Simulation summary

When gaseous Pt(NH2NH)(MeCp)(CH3)2 is calculated with ωB97X-D3(BJ), the molecular dipole moment is 2.51 D.
We ran PBE0-D3(BJ)//ωB97X-D3(BJ) on gaseous NiHI (name: hydridoiodonickel) (remark: the singlet is spin-contaminated, so the true gap may differ much) and found that its electronic energy of the singlet state with respect to the triplet state is 0.50 eV.
When gaseous Mo(OMe)4⁻ (quartet, anion of: tetramethoxomolybdenum) is calculated with ωB97X-D3(BJ) (remark: a ground state's spin is unsure), the center-to-ligand Mo-O separation is 1.993 Å, the minimum bond angle θ(O–Mo–O) is 90 deg and the max. bond angle O-Mo-O is 180 deg.
We ran r2SCAN + defect scattering theory on a Si dopant on a Zr site (SiZr) in Al₃Zr (zirconium trialuminide) in No. 139 (D0₂₃ structure) (remark: not checked against measurements) and found that its Δρ_0,avg/c in the dilute limit is 24.2 μΩ cm per at.%, its residual resistivity increase per at.% of defects along [100], dilute limit is 17.9 μΩ cm per at.% and its Δρ_0,c per at.% in the dilute limit is 36.8 μΩ cm per at.%.